PBE run on PbCd2S3 (space group Imm2), (100) surface, 6.3 Å film (remark: doubtful: it includes the strain energy of another functional's geometry) finished: surface formation energy = 0.23 J/m2
LDA run on InGa2SbAs2(11-20) slab (space group P3m1), slab thickness = 6.4 Å (remark: doubtful: it includes the strain energy of another functional's geometry) finished: surface formation energy = 0.69 J/m2
PBE run on AgGaO2 (space group P3m1), (11-20) surface, 4.7 Å film (remark: doubtful: it includes the strain energy of another functional's geometry) finished: surface formation energy = 0.15 J/m2
MACE-MPA-0 (machine-learned potential) run on HfZrN2 (space group P-6m2), (11-20) surface, 9.5 Å film finished: surface formation energy = 2.17 J/m2
PET-OMAD-S (machine-learned potential) run on W-Mo compound WMo2 (space group I4/mmm), (001) facet, slab thickness = 18.8 Å finished: surface formation energy = 3.57 J/m2
PBE run on FeB-type titanium monoboride(010) slab, slab thickness = 6.1 Å (remark: doubtful: it includes the strain energy of another functional's geometry) finished: surface formation energy = 3.16 J/m2
PET-OMat-S (machine-learned potential) run on Ti-Ta-Ru compound TiTaRu2 (space group P4/mmm), (110) facet, slab thickness = 8.7 Å finished: surface formation energy = 2.23 J/m2
PBEsol run on Co-Ni compound CoNi (space group P4/mmm), (110) facet, slab thickness = 3.5 Å finished: surface formation energy = 2.78 J/m2
PET-OMAD-S (machine-learned potential) run on C54 titanium digermanide(010) slab (space group Fddd), slab thickness = 10.8 Å finished: surface formation energy = 1.58 J/m2
PBE run on cubic indium(III) arsenide(110) slab (space group F-43m), slab thickness = 10.9 Å finished: surface formation energy = 0.45 J/m2 [lab value: surface energy 0.43 J/m² (single crystal, (110) face, indentation)]
PBEsol run on TlPbI3 (thallium lead iodide) (space group Cmcm), (110) facet, slab thickness = 8.7 Å finished: surface formation energy = 0.17 J/m2
WC run on rock-salt SnAs (space group Fm-3m), (001) surface, 8.6 Å film (remark: doubtful) finished: surface formation energy = 0.56 J/m2
PBE+D3(BJ) run on Al4P2AsSb(11-20) slab (space group R3m), slab thickness = 8.0 Å (remark: doubtful: it includes the strain energy of another functional's geometry) finished: surface formation energy = 0.86 J/m2
SevenNet-0 (machine-learned potential) run on yttrium bismuth oxide (Y2BiO2) (space group I4/mmm), (100) facet, slab thickness = 5.8 Å finished: surface formation energy = 0.72 J/m2
PBEsol run on RuNiAl2 (space group P4/mmm), (110) surface, 12.6 Å film finished: surface formation energy = 2.21 J/m2
SevenNet-0 (machine-learned potential) run on ordered Mg0.5Zn0.5O(11-20) slab (space group P3m1), slab thickness = 9.8 Å finished: surface formation energy = 1.13 J/m2
PBEsol+D3(BJ) run on strontium calcium germanide (SrCaGe) (space group Pnma), (001) facet, slab thickness = 4.6 Å (remark: doubtful: it includes the strain energy of another functional's geometry) finished: surface formation energy = 0.85 J/m2
PBEsol run on ZrTiO4 (space group P21/m), (010) surface, 7.2 Å film finished: surface formation energy = 0.75 J/m2
BLYP run on TiGeSi (space group Fdd2), (100) surface, 3.7 Å film (remark: doubtful: it includes the strain energy of another functional's geometry) finished: surface formation energy = 0.94 J/m2
LDA run on CoAl (cobalt aluminide) (space group R-3m), (11-20) facet, slab thickness = 9.4 Å (remark: doubtful: it includes the strain energy of another functional's geometry) finished: surface formation energy = 2.20 J/m2
MACE-MPA-0 (machine-learned potential) run on Cu (space group Fm-3m), (111) surface, 10.3 Å film finished: surface formation energy = 1.23 J/m2 [lab value: Cu (Fm-3m): mean surface energy 1.78 J/m²]
LDA run on Ni-Pt compound NiPt (space group R-3m), (10-10) facet, slab thickness = 5.4 Å finished: surface formation energy = 2.47 J/m2
PBEsol run on Ti-W-Ni compound TiWNi4 (space group C2/m), (100) facet, slab thickness = 7.7 Å finished: surface formation energy = 2.91 J/m2
PBE run on platinum nickel telluride (Pt2NiTe3) (space group C2/m), (100) facet, slab thickness = 8.3 Å (remark: doubtful: it includes the strain energy of another functional's geometry) finished: surface formation energy = 0.47 J/m2
PBEsol run on PtGe2 (platinum digermanide) (space group Pnnm), (110) facet, slab thickness = 12.7 Å finished: surface formation energy = 1.03 J/m2
vdW-DF-C09 run on orthorhombic-I hafnium dioxide(001) slab, slab thickness = 15.1 Å (remark: doubtful: it includes the strain energy of another functional's geometry) finished: surface formation energy = 2.11 J/m2
PET-OMat-S+D3(BJ) (machine-learned potential) run on CuPt-ordered InGaSb2 (space group R3m), (11-20) surface, 6.7 Å film finished: surface formation energy = 0.58 J/m2
PBEsol run on TiTaGe2Si2(110) slab (space group F222), slab thickness = 6.3 Å finished: surface formation energy = 1.97 J/m2
PET-MAD-S 1.6 (machine-learned potential) run on titanium vanadium nitride (Ti4VN5) (space group Immm), (001) facet, slab thickness = 14.8 Å finished: surface formation energy = 2.96 J/m2
PBEsol run on beta-MoB2 (space group R-3m), (11-20) surface, 7.5 Å film (remark: doubtful: it includes the strain energy of another functional's geometry) finished: surface formation energy = 3.52 J/m2
PET-MAD-S 1.6 (machine-learned potential) run on ordered CdS0.5Se0.5(11-20) slab (space group P3m1), slab thickness = 8.4 Å finished: surface formation energy = 0.35 J/m2
PET-OMAD-S (machine-learned potential) run on Ga3PAsSb(010) slab (space group Cm), slab thickness = 6.1 Å finished: surface formation energy = 0.65 J/m2